Relaxed structures from a DFT study of Cd on Ga's site next to Sc on Ga's site in GaN (P63mc)

They can include metastable forms, forms that only their symmetry keeps from distorting, and reference structures, such as a clean host or a free molecule. Many lattices were held, and may come from another functional. Learned potentials proposed many of the starting structures, and made any amorphous part.

A supercell with the defect (1 Cd, 76 Ga, 78 N and 1 Sc atoms, net moment 1 μB), relaxed in HSE06:
156
Lattice="11.1438 -2.7574 5.1846 -1.592 -8.2721 10.3692 6.3679 -5.5148 -10.3692" pbc="T T T"
N 7.959 -6.455 -8.403
Ga 6.361 -7.357 -7.776
N 6.362 -7.351 -5.824
N 9.538 -7.354 -5.824
N 12.682 -7.358 -5.827
N 4.769 -4.605 -5.809
Ga 6.375 -9.19 -5.191
Ga 9.555 -9.189 -5.185
Ga 4.772 -6.446 -5.177
Ga 7.953 -6.443 -5.18
Ga 11.12 -6.432 -5.184
N 6.384 -9.185 -3.243
N 9.573 -9.166 -3.233
N 12.74 -9.187 -3.236
N 15.914 -9.201 -3.236
N 4.779 -6.444 -3.228
N 7.963 -6.428 -3.232
N 11.142 -6.425 -3.233
N 3.197 -3.707 -3.232
N 6.37 -3.679 -3.236
Ga 7.989 -10.084 -2.595
Ga 11.151 -10.108 -2.597
Ga 14.321 -10.118 -2.598
Ga 4.751 -10.045 -2.608
Ga 6.375 -7.351 -2.589
Ga 12.723 -7.352 -2.595
Ga 15.86 -7.388 -2.572
Ga 9.556 -7.341 -2.59
Ga 4.787 -4.61 -2.592
Ga 7.962 -4.592 -2.594
N 4.775 -9.891 -0.689
N 11.138 -4.602 -0.652
N 6.556 -12.976 -0.616
N 7.968 -10.109 -0.637
N 11.15 -10.107 -0.642
N 14.325 -10.104 -0.646
N 9.555 -7.351 -0.639
N 3.16 -7.307 -0.636
N 6.394 -7.316 -0.641
N 12.735 -7.349 -0.641
N 4.79 -4.604 -0.642
N 7.967 -4.584 -0.644
N 3.211 -1.881 -0.64
Cd 4.766 -11.944 -0.072
Ga 8.021 -11.953 0.013
Ga 11.172 -11.944 0.003
Ga 14.329 -11.939 -0.006
Ga 6.387 -9.153 -0.009
Ga 9.558 -9.188 -0.001
Ga 12.735 -9.186 -0.001
Ga 4.782 -6.436 -0.007
Ga 7.974 -6.416 -0.001
Ga 11.142 -6.435 0
Ga 14.322 -6.436 0.006
Ga 3.197 -3.7 -0.002
Ga 6.373 -3.677 -0.002
Ga 1.621 -0.969 0.01
N 9.535 -14.704 1.948
N 14.298 -11.912 1.939
N 3.18 -9.184 1.949
N 12.725 -9.183 1.95
N 4.778 -6.438 1.949
N 9.549 -3.687 1.941
N 7.977 -11.946 1.97
N 11.145 -11.941 1.956
N 6.374 -9.188 1.953
N 9.547 -9.197 1.953
N 11.13 -6.458 1.952
N 1.583 -6.431 1.964
N 7.961 -6.436 1.952
N 3.189 -3.687 1.951
N 6.365 -3.679 1.952
N 4.775 -11.951 2.206
Ga 6.427 -12.906 2.608
Ga 9.567 -12.87 2.597
Ga 12.732 -12.863 2.59
Ga 7.961 -10.11 2.597
Ga 11.141 -10.107 2.593
Ga 14.313 -10.091 2.597
Ga 4.775 -10.046 2.614
Ga 9.544 -7.365 2.593
Ga 12.731 -7.353 2.593
Ga 3.182 -7.345 2.584
Ga 6.372 -7.348 2.589
Ga 1.592 -4.589 2.585
Ga 4.778 -4.602 2.59
Ga 7.956 -4.6 2.592
Ga 11.13 -4.627 2.587
Ga 3.186 -1.854 2.594
Ga 6.343 -1.84 2.591
N 14.134 -15.731 4.495
N 12.731 -12.865 4.548
N 1.603 -10.119 4.534
N 11.138 -10.108 4.548
N 3.195 -7.359 4.533
N 6.363 -7.367 4.541
N 9.549 -7.361 4.548
N 12.729 -7.344 4.547
N 1.596 -4.583 4.532
N 4.769 -4.603 4.543
N 7.931 -4.635 4.542
N 11.139 -4.598 4.546
N 6.374 -12.872 4.559
N 9.552 -12.865 4.551
N 4.774 -10.106 4.562
N 7.958 -10.11 4.552
Ga 12.684 -14.714 5.174
Ga 4.775 -11.952 5.181
Ga 7.967 -11.944 5.188
Ga 11.143 -11.943 5.188
Ga 14.311 -11.904 5.175
Ga 3.175 -9.186 5.19
Ga 6.372 -9.192 5.192
Ga 9.552 -9.194 5.192
Ga 12.718 -9.174 5.191
Ga 7.951 -6.453 5.182
Ga 1.625 -6.414 5.165
Ga 4.782 -6.437 5.181
Ga 11.137 -6.433 5.182
Ga 6.361 -3.68 5.176
Ga 9.519 -3.709 5.173
N 12.724 -14.706 7.134
N 7.961 -11.945 7.137
N 11.146 -11.942 7.146
N 3.184 -9.191 7.141
N 6.369 -9.194 7.14
N 9.554 -9.193 7.148
N 1.709 -6.372 7.097
N 4.811 -6.43 7.132
N 7.969 -6.439 7.135
N 11.143 -6.433 7.135
Sc 0.019 -7.362 7.723
Ga 9.551 -12.865 7.77
Ga 12.738 -12.869 7.769
Ga 1.605 -10.15 7.779
Ga 4.776 -10.114 7.775
Ga 7.959 -10.111 7.778
Ga 11.141 -10.108 7.801
Ga 6.383 -7.355 7.776
Ga 9.556 -7.352 7.775
Ga 3.229 -7.344 7.778
N 4.778 -10.115 9.724
N 7.954 -10.109 9.726
N 3.24 -7.356 9.73
N 6.385 -7.352 9.725
N 9.556 -7.34 9.726
N 11.143 -10.108 9.776
Ga 11.144 -11.983 10.351
Ga 7.964 -11.946 10.362
Ga 3.188 -9.195 10.362
Ga 6.359 -9.188 10.361
Ga 9.522 -9.169 10.373
N 11.147 -12.078 12.283
N 6.319 -9.18 12.307
N 9.44 -9.125 12.319
Ga 7.89 -10.115 12.944
